Calculated properties

A La substitutional on Y in Ga2Zn6Y (No. 123) (1 in 4) was studied in HSE03, where its DOS near E_F (about ±0.4 eV) equals 0.222 states/eV per atom.
Cu4HfMg (No. 216) was studied in LDA, where its DOS near E_F (about ±0.4 eV) equals 0.422 states/eV per atom.
Within mTASK, TiZr2Hf4N7 (No. 160) is found to have a DOS near E_F (about ±0.4 eV) of 0.301 states/eV per atom.
A neutral Cu-on-Al antisite defect (site 1 of 4) in Al8Cu3Co3 (No. 2) (28-atom cell) was studied in r2SCAN, where its DOS near E_F (about ±0.4 eV) equals 0.408 states/eV per atom.
A neutral Y vacancy in YMnRuC2 (I-4m2) (25-atom cell, from the pure elements) was studied in GAM (remark: doubtful: it includes the strain energy of another functional's geometry), where its formation energy E_f equals 1.81 eV.
The (11-20) surface plane of SnPbSSe (No. 160) (10.5 Å film) was studied in PBEsol (remark: doubtful: the cells may differ in a second way, such as a distortion that only some of them made, so their differences needn't come from the stated change), where its computed lowest direct bandgap equals 0.516 eV.
Within PBEsol, Na6H2ClF3 (No. 8) is found to have a cell volume per atom of 14.5 Å3/atom.
Within LDA, the (010) surface plane of Ru2MoZr3Si3 (No. 38) (17.7 Å film) is found to have a DOS near E_F (about ±0.2 eV) of 0.546 states/eV per atom.
Fe substituting for Rh in ScTiRh (P4/nmm) (1 in 8) was studied in BEEF-vdW, where its DOS near E_F (about ±0.4 eV) equals 1.093 states/eV per atom.
Within revTPSS, the (001) surface of SrPo (Fm-3m) (10.1 Å film) (remark: doubtful: it includes the strain energy of another functional's geometry) is found to have a γ_surf of 0.29 J m⁻².
The (100) surface plane of CuAuYSi2 (No. 119) (10.1 Å film) was studied in HSE06 (remark: doubtful: it includes the strain energy of another functional's geometry), where its γ_surf equals 1.53 J m⁻².
Te substituting for S (site 1 of 2) in Zn3S2Se (P63mc) (1 in 16) was studied in PBEsol, where its substitution energy equals 1.21 eV.
Ag2Au (No. 141) was studied in r2SCAN, where its DOS near E_F (about ±0.4 eV) equals 0.283 states/eV per atom.
Within PBEsol, a neutral Ni-on-P antisite in ScNi2P2 (P-3m1) (30-atom cell, from the pure elements) is found to have a formation energy E_f of 3.09 eV.
Cu3Ir (No. 166) was studied in vdW-DF3-opt2 (remark: doubtful), where its mean magnitude of the group velocity on the Fermi surface equals 4.769 10⁵ m/s.
Within revTPSS, the (111) surface plane of ReRb2Br6 (No. 225) (12.1 Å film) (remark: not the ground state) is found to have an EA of 4.27 eV.